formula & space group & functional & density [g/cm³] & energy above competing phases [meV/atom] & cohesive energy [eV/atom] \\
\hline
tetragonal K$_{2}$ZnGeO$_{4}$ & I-4 & r2SCAN & 3.84 & -23 & 4.18 \\
spinel ZnSc$_{2}$O$_{4}$ & - & r2SCAN & 4.38 & 41 & 6.17 \\
orthorhombic Hg$_{2}$GeO$_{4}$ & Fddd & r2SCAN & 8.60 & 2 & 3.32 \\
orthorhombic Cs$_{2}$SnI$_{2}$Cl$_{2}$ & Fmm2 & r2SCAN+rVV10 & 4.05 & -8 & 3.11 \\